Computed values

We ran r2SCAN-D4/SMD//B3LYP-D4 with no outer waters on the aqueous conversion of [Cu(CH3O3S)(H2O)3] (roughly tetrahedral, singlet, ligand bound by 1 sulfuryl O) to [Cu(CH3O3S)(H2O)2] (T-shaped, singlet, ligand bound by 1 sulfuryl O) (balanced by liquid water; ligand, in any protonation state: methanesulfonate) (remark: not checked against measurements) and found that its standard-state Gibbs free energy change (25 °C) is -6.7 kJ/mol. We ran ωB97M-V/SMD//B3LYP-D4 with no outer waters on the aqueous conversion of [VO2(C6H5O2)(OH)]⁻ (tetrahedral, singlet, ligand bound by 1 phenolic O, protonated at phenolic O) to [VO(C6H4O2)(OH)2(H2O)]⁻ (octahedral, singlet, ligand bound by 2 phenolic O) (balanced by liquid water; ligand, in any protonation state: catecholate) (remark: not checked against measurements) and found that its standard-state Gibbs free energy change (25 °C) is 20.5 kJ/mol. When the aqueous conversion of [TiO(C2H3O2)(OH)2(H2O)2]⁻ (distorted octahedral, singlet, ligand bound by 1 carboxyl O) to [Ti(C2H3O2)(OH)4]⁻ (trigonal bipyramidal, singlet, ligand bound by 1 carboxyl O) (balanced by liquid water; ligand, in any protonation state: acetate) is calculated with PBE0-D3(BJ)/SMD//B3LYP-D4 with no outer waters (remark: not checked against measurements), the standard-state Gibbs free energy change (25 °C) is -20.5 kJ/mol. When the aqueous conversion of [LaF(H2O)8]²⁺ (capped square antiprismatic, singlet) to [LaF(H2O)7]²⁺ (dodecahedral, singlet) (balanced by liquid water) is calculated with ωB97M-V/SMD//B3LYP-D4 with no outer waters (remark: not checked against measurements), the standard-state Gibbs free energy change (25 °C) is -4.6 kJ/mol. We ran ωB97M-V/SMD//B3LYP-D4 with 12 explicit outer waters and a learned potential's vibrations on the aqueous conversion of [Al(C6H6O7)(H2O)3]⁺ (octahedral, singlet, ligand bound by 1 alcohol OH and 2 carboxyl O, protonated at carboxyl O and coordinated alcohol O) to [Al(C6H7O7)(OH)(H2O)4]⁺ (octahedral, singlet, ligand bound by 1 carboxyl O, protonated at alcohol O and carboxyl O ×2) (balanced by liquid water; ligand, in any protonation state: citrate) (remark: not checked against measurements; unsure by about 10 kJ/mol) and found that its standard-state Gibbs free energy change (25 °C) is 39.0 kJ/mol. When the aqueous conversion of [CrF2(H2O)3] (square pyramidal, quintet) to [CrF2(H2O)4] (octahedral, quintet) (stoichiometry completed with H₂O(l)) is calculated with LC-ωPBE-D3(BJ)/SMD//B3LYP-D4 with no outer waters (remark: not checked against measurements), the standard-state Gibbs free energy change (25 °C) is 14.5 kJ/mol. We ran PBE0-D3(BJ)/SMD//B3LYP-D4 with no outer waters on the aqueous conversion of [Ce(HO2)2(H2O)5]⁺ (distorted tricapped trigonal prismatic, doublet, ligand bound by 2 O and 2 OH, protonated at coordinated O ×2) to [Ce(HO2)2(H2O)5]⁺ (dodecahedral, doublet, ligand bound by 2 O and 1 OH, protonated at O and coordinated O) (ligand, in any protonation state: peroxide) (remark: not checked against measurements) and found that its standard-state Gibbs free energy change (25 °C) is 9.1 kJ/mol. When the aqueous conversion of [Ca(H3SiO4)(H2O)6]⁺ (pentagonal bipyramidal, singlet, ligand bound by 1 O, protonated at O ×3) to [Ca(H3SiO4)(H2O)7]⁺ (square antiprismatic, singlet, ligand bound by 1 O, protonated at O ×3) (balanced by liquid water; ligand, in any protonation state: silicate) is calculated with PBE0-D3(BJ)/SMD//B3LYP-D4 with no outer waters (remark: not checked against measurements), the standard-state Gibbs free energy change (25 °C) is 8.3 kJ/mol.